DFT results

ZrCu6Ga6 (C2/m, No. 12), V_Ga^0 center (site 1 of 3), 26-atom cell; LDA; DOS within ~0.4 eV of EF: 0.352 states/eV per atom
La2Mn2CGe2 (C2/m), (010) surface, 4.1 Å film; r²SCAN; DOS within ~0.2 eV of EF: 0.641 states/eV per atom; spin polarisation of the electronic states near the Fermi level: 15.56 %; largest local spin magnetic moment μ_spin: 3.404 μB
K6InTe4Cl (P6_3mc, No. 186); MS0 (remark: doubtful: it includes the strain energy of another functional's geometry); formation energy per atom: -1.23 eV atom⁻¹
In4GaAl3N8 (Cm, No. 8), V_Al^0 center (site 2 of 3), 32-atom cell; r²SCAN (remark: doubtful: the cell, or its vacuum, may be too small for this result); avg. 1NN radial relaxation around the defect (+ outward, − inward): 0.467 Å; largest atomic shift in the host crystal: 0.881 Å
MnFe3(0001) surface (P6_3/mmc, No. 194), 3.9 Å film; HSE (remark: doubtful: it includes the strain energy of another functional's geometry); E_surf: 1.74 J/m^2
K3NiO2(100) surface (P4_2/mnm, No. 136), 9.0 Å film; GGA-PBEsol; total magnetic moment per atom: 0.17 Bohr magnetons per atom
TaMoSi2C4 (P3m1, No. 156), W_Mo center, 1 in 4; SOGGA; DOS within ~0.4 eV of EF: 0.337 states/eV per atom
Ca2Al2Se5 (P-3m1, No. 164), Ge_Al center, 1 in 8; rev-vdW-DF2; substitution energy E_sub: 2.01 eV
MgCu2SiSe3Te(010) surface (Cm, No. 8), 8.2 Å film; HSE; calculated Eg (direct): 2.555 eV
ScZr3Ru4 (R-3m, No. 166); HSE (remark: doubtful: it includes the strain energy of another functional's geometry); formation energy per atom: -0.91 eV atom⁻¹
ZrMnGe, (001) film, about 14 Å thick (on the ordered crystal's own axes), with Hf for the outermost Zr; HSE; calculated electronic band gap: 0.00 eV
GaAl4N5 (I4/m); HSE; cell volume per atom: 8.4 Å^3/atom